DFT results

orthorhombic HfTi3C2N2 (Pmmm, No. 47) (-0.5% isotropic strain within the (001) plane) was studied in r2SCAN, where its electronic DOS in a window of about ±0.2 eV centered on the Fermi energy equals 0.268 states/eV per atom, its ΔE vs. the undeformed cell equals 1.050 meV atom⁻¹ and its average in-plane normal stress (+ tensile, − compressive) equals -3.098 GPa.

tetragonal Fe3Co4Ga (P4/mmm, No. 123) was studied in PBEsol, where its electronic DOS in a window of about ±0.2 eV centered on the Fermi energy equals 0.573 states/eV per atom, its DOS spin polarization near EF equals -38.56 %, its largest local magnetic moment (spin contribution) equals 2.747 μB, its MCA energy (positive for easy-axis anisotropy) equals -0.009 meV atom⁻¹, its magneto-crystalline anisotropy energy (MAE) per volume (positive values favour an easy axis) equals -0.130 MJ/m³ and its orbital part of the moment on the most strongly magnetic element equals 0.054 μB.

rhombohedral Ta3WS6 (R3, No. 146) was studied in LDA, where its electronic DOS in a window of about ±0.2 eV centered on the Fermi energy equals 0.562 states/eV per atom.

Within SG4, orthorhombic Ta2Ag (Fmmm, No. 69) (at the lattice parameters of Ta2Zn) is found to have an electronic DOS in a window of about ±0.2 eV centered on the Fermi energy of 0.678 states/eV per atom and an average band velocity magnitude at EF of 4.688 10⁵ m/s.

Within r2SCAN, hexagonal EuI3 (P6_3/m, No. 176) is found to have an electronic DOS in a window of about ±0.2 eV centered on the Fermi energy of 1.506 states/eV per atom, a DOS spin polarization near EF of 87.29 % and a largest local magnetic moment (spin contribution) of 6.302 μB.

Within OFR2, CaRuCuSi2 (I-4m2) (-1% biaxial strain in the (001) plane) is found to have an electronic DOS in a window of about ±0.2 eV centered on the Fermi energy of 0.541 states/eV per atom and an average in-plane normal stress (+ tensile, − compressive) of -1.583 GPa.

bcc W (-1.5% strain applied along the [111] axis) was studied in SCAN+rVV10, where its electronic DOS in a window of about ±0.2 eV centered on the Fermi energy equals 0.421 states/eV per atom, its average band velocity magnitude at EF equals 8.762 10⁵ m/s, its ΔE vs. the undeformed cell equals 5.350 meV atom⁻¹ and its uniaxial tensile stress (negative in compression) equals -6.601 GPa.

monoclinic Mn3AlTe6 (Pm, No. 6) (P = 3 GPa) was studied in LDA, where its electronic DOS in a window of about ±0.2 eV centered on the Fermi energy equals 0.555 states/eV per atom, its DOS spin polarization near EF equals -27.63 % and its largest local magnetic moment (spin contribution) equals 3.118 μB.

tetragonal PbGeAs2 (I-42d, No. 122) (at the lattice parameters of CdGeAs2) was studied in r2SCAN, where its electronic DOS in a window of about ±0.2 eV centered on the Fermi energy equals 0.338 states/eV per atom.

Within HSE06, tetragonal Sr2Pd3AgBi4 (P-4m2, No. 115) is found to have an electronic DOS in a window of about ±0.2 eV centered on the Fermi energy of 0.367 states/eV per atom.

Within LDA, rhombohedral MoCo5Al2 (R-3m, No. 166) (remark: doubtful: the run may have ended in a false, metastable or unconverged electronic or spin state) is found to have an electronic DOS in a window of about ±0.2 eV centered on the Fermi energy of 1.861 states/eV per atom, a DOS spin polarization near EF of 10.46 % and a largest local magnetic moment (spin contribution) of 0.740 μB.

orthorhombic Zr3NiGe2Si2 (Pmm2, No. 25) (P = 15 GPa) was studied in BEEF-vdW, where its electronic DOS in a window of about ±0.2 eV centered on the Fermi energy equals 0.388 states/eV per atom.

Within SCAN+rVV10, V3MnAl2C2 (P3m1) is found to have an electronic DOS in a window of about ±0.2 eV centered on the Fermi energy of 0.476 states/eV per atom, a DOS spin polarization near EF of -17.41 % and a largest local magnetic moment (spin contribution) of 2.451 μB.

Within r2SCAN, trigonal AuAg2SnBi (P3m1, No. 156) is found to have an electronic DOS in a window of about ±0.2 eV centered on the Fermi energy of 0.412 states/eV per atom.

Within PBEsol, trigonal Ta3CrAl2C2 (P3m1, No. 156) (+3% isotropic strain within the (0001) plane) is found to have an electronic DOS in a window of about ±0.2 eV centered on the Fermi energy of 0.448 states/eV per atom, a ΔE vs. the undeformed cell of 25.08 meV atom⁻¹ and an average in-plane normal stress (+ tensile, − compressive) of 9.114 GPa.

Within OFR2, LaZnGe (P63/mmc) is found to have an electronic DOS in a window of about ±0.2 eV centered on the Fermi energy of 0.662 states/eV per atom.

Within r2SCAN, Cu3AsSe4 (I-42m) (+1.5% biaxial strain in the (110) plane, other dimensions held) is found to have an electronic DOS in a window of about ±0.2 eV centered on the Fermi energy of 0.299 states/eV per atom, a ΔE vs. the undeformed cell of 4.286 meV atom⁻¹ and an average in-plane normal stress (+ tensile, − compressive) of 2.198 GPa.

Within vdW-DF3-opt2, trigonal Pt2In3 (P-3m1, No. 164) (-1.5% strain applied along the [0001] axis) is found to have an electronic DOS in a window of about ±0.2 eV centered on the Fermi energy of 0.261 states/eV per atom.

cubic ScPtCuZn (F-43m, No. 216) was studied in vdW-DF3-opt1, where its electronic DOS in a window of about ±0.2 eV centered on the Fermi energy equals 0.498 states/eV per atom and its average band velocity magnitude at EF equals 6.396 10⁵ m/s.

Within HISS+SOC, tetragonal Ag2NiAu (P4/mmm, No. 123) (remark: doubtful: the average over energy may be far from the value at the Fermi level itself, and can even change the other way) is found to have an electronic DOS in a window of about ±0.2 eV centered on the Fermi energy of 0.302 states/eV per atom.

Within LDA, trigonal CoPt (P-3m1, No. 164) ((0001) in-plane biaxial strain of +1%, no out-of-plane cell relaxation) is found to have an electronic DOS in a window of about ±0.2 eV centered on the Fermi energy of 0.758 states/eV per atom, an average band velocity magnitude at EF of 4.643 10⁵ m/s, a DOS spin polarization near EF of -43.64 %, a largest local magnetic moment (spin contribution) of 1.838 μB and an orbital part of the moment on the most strongly magnetic element of 0.101 μB. Experiment gives unstrained CoPt (CuAuI type, P4/mmm) an ordered moment of 1.6 μB (for Co, atomically ordered).

orthorhombic ZrTiIr (Imma, No. 74) (+1% isotropic strain within the (001) plane) was studied in r2SCAN, where its electronic DOS in a window of about ±0.2 eV centered on the Fermi energy equals 0.704 states/eV per atom, its ΔE vs. the undeformed cell equals 2.513 meV atom⁻¹ and its average in-plane normal stress (+ tensile, − compressive) equals 2.507 GPa.

Within r2SCAN+SOC, cubic CrRh3 (Pm-3m, No. 221) is found to have an electronic DOS in a window of about ±0.2 eV centered on the Fermi energy of 0.986 states/eV per atom, a largest local magnetic moment (spin contribution) of 2.876 μB and a largest orbital moment magnitude on any atom of 0.037 μB.

Within r2SCAN, hexagonal ScAl2Ga6 (P6/mmm, No. 191) (remark: doubtful: the k-mesh, or the interpolation on it, may be too coarse) is found to have an electronic DOS in a window of about ±0.2 eV centered on the Fermi energy of 0.360 states/eV per atom.